Computed values

HSE06 hybrid DFT gives Li_{Ga}–Fe_{Ga} in GaN (gallium nitride) (charge 0, spin 5/2, about C1 symmetry, nucleus: Ga with 4 N at 1.93 to 1.95 Å, 5.54 Å from the atom with the most spin) (remark: the ground state is unsure; may be spin-contaminated; the isotropic part lacks core polarization) a principal ⁶⁹Ga hyperfine value (smallest in size) of -19.2 MHz, a principal ⁶⁹Ga hyperfine value (middle in size) of -19.7 MHz and a principal ⁶⁹Ga hyperfine value (largest in size) of -19.9 MHz.